BaAs (space group Immm, orthorhombic)
functional: r2SCAN+rVV10
second-order elastic constant C44: 20.5 GPa
second-order elastic constant C55: 4.9 GPa
second-order elastic constant C66: 6.6 GPa

ScGa2 (space group Cmmm, orthorhombic)
functional: r2SCAN
second-order elastic constant C44: 71.1 GPa
second-order elastic constant C55: 65.1 GPa
second-order elastic constant C66: 62.0 GPa

La2AgAuSn2 (space group P3m1, trigonal)
functional: r2SCAN
second-order elastic constant C11: 138 GPa
second-order elastic constant C12: 62.2 GPa
second-order elastic constant C13: 50.3 GPa
second-order elastic constant C33: 72.5 GPa
second-order elastic constant C44: 46.6 GPa
second-order elastic constant C14: 0.6 GPa

DyAsTe (space group Pnma, orthorhombic)
functional: r2SCAN
second-order elastic constant C44: 48.2 GPa
second-order elastic constant C55: 41.2 GPa
second-order elastic constant C66: 69.3 GPa

Ba2Cu2VF12 (space group P-1, triclinic)
functional: r2SCAN+U
second-order elastic constant C24: 14.0 GPa
second-order elastic constant C25: -3.6 GPa
second-order elastic constant C26: -14.0 GPa
second-order elastic constant C34: 2.8 GPa
second-order elastic constant C35: 3.6 GPa
second-order elastic constant C36: -3.5 GPa

Pd(BF4)2 (space group C2/m, monoclinic)
functional: r2SCAN+rVV10
second-order elastic constant C11: 47.1 GPa
second-order elastic constant C12: 13.5 GPa
second-order elastic constant C13: 27.5 GPa
second-order elastic constant C22: 22.9 GPa
second-order elastic constant C23: 26.7 GPa
second-order elastic constant C33: 87.5 GPa

Sr2Co2O5 (space group Cm, monoclinic)
functional: r2SCAN+U
second-order elastic constant C11: 104 GPa
second-order elastic constant C12: 56.5 GPa
second-order elastic constant C13: 49.5 GPa
second-order elastic constant C22: 154 GPa
second-order elastic constant C23: 63.1 GPa
second-order elastic constant C33: 124 GPa

SbAs3Se6 (space group P21/m)
functional: r2SCAN+rVV10
second-order elastic constant C44: 4.8 GPa
second-order elastic constant C55: 10.1 GPa
second-order elastic constant C66: 28.7 GPa
second-order elastic constant C15: 6.1 GPa
second-order elastic constant C25: 4.7 GPa
second-order elastic constant C35: -4.7 GPa

Mg3Ni20B6 (space group Fm-3m, cubic)
functional: r2SCAN
second-order elastic constant C11: 337 GPa
second-order elastic constant C12: 154 GPa
second-order elastic constant C44: 99.3 GPa

Ta2V2Mo3 (space group C2/m, monoclinic)
functional: r2SCAN
second-order elastic constant C46: -12.3 GPa

BaLaTe4 (space group C2/m, monoclinic)
functional: r2SCAN+rVV10
second-order elastic constant C11: 46.8 GPa
second-order elastic constant C12: 20.1 GPa
second-order elastic constant C13: 28.1 GPa
second-order elastic constant C22: 111 GPa
second-order elastic constant C23: 22.4 GPa
second-order elastic constant C33: 50.8 GPa

Na5P3O10 (space group C2/c, monoclinic)
functional: r2SCAN
second-order elastic constant C44: 25.5 GPa
second-order elastic constant C55: 30.7 GPa
second-order elastic constant C66: 24.0 GPa
second-order elastic constant C15: 21.7 GPa
second-order elastic constant C25: -3.4 GPa
second-order elastic constant C35: 6.5 GPa